Calculated properties

[HSE06 (relaxed in HSE06)] interstitial O in amorphous InGaZnO4, at a site where it rests at charge 0 as a peroxide ion, with O bonded to In at 2.15 Å, Ga at 2.20 Å, In at 2.30 Å, and O bonded to Ga at 1.95 Å, Zn at 2.13 Å (remark: a learned potential made the glass; not checked against measurements, and a related check on crystals missed; the RPA puts such levels lower in energy; one site in one model; includes a lasting rearrangement of the glass): (0/2-) charge transition level below the CBM = 0.74 eV